{"formula": "Al1 Li2 Pd1", "sg": "F-43m", "xc": "DFT-LDA", "density of states within about 0.2 eV of the Fermi level [states/eV per atom]": 0.361, "mean Fermi velocity [10⁵ m/s]": 8.511}
{"formula": "Al1 Pt1 Ru1 Ti1", "sg": "P4mm", "xc": "HSE06 hybrid DFT", "density of states within about 0.2 eV of the Fermi level [states/eV per atom]": 0.248, "mean Fermi velocity [10⁵ m/s]": 5.977}